Calculated properties

1. Mo(110), with half a layer of O in threefold hollows (2×1), after adsorbing 7.2 Cl per nm², removal of one surface atom as MoOCl4(g), 1.12 nm² cell: r2SCAN+rVV10 (remark: not checked against measurements; a rebuilt layer, which a real surface needn't reach; an upper bound) lowest removal energy found among the sites, with any ligands supplied by the surface 5.94 eV
2. anatase TiO2, Co_i: r²SCAN (remark: a lower state may be missing) unpaired-spin count for q = +3 2, unpaired-spin count for q = +2 3, unpaired-spin count for q = +1 2, on-site magnetic moment of Co in the +3 charge state, integrated over the PAW sphere 1.69 μ_B, on-site magnetic moment of Co in the +2 charge state, integrated over the PAW sphere 2.56 μ_B, on-site magnetic moment of Co in the +1 charge state, integrated over the PAW sphere 2.09 μ_B
3. gas-phase reaction CrCp(CO)2(NO) → Cr(CO)2(NO) + Cp: PBE0-D3(BJ) (remark: not checked against measurements; the functionals disagree widely) reaction enthalpy for bond cleavage at 298 K 418.1 kJ/mol, ΔS of reaction at T = 298 K and p = 1 bar 246 J/(mol K)
4. amorphous HfO2 film surface with an areal OH density of 6.7/nm², reaction PH2(tBu) → PH(tBu)* + H* (PH2(tBu) = (tert-butyl)phosphine), 1.19 nm² cell: ωB97M-V//r2SCAN+rVV10 (remark: not checked against measurements; one patch of a glass that a learned potential made) reaction energy before product desorption, relative to the separated reactants 0.81 eV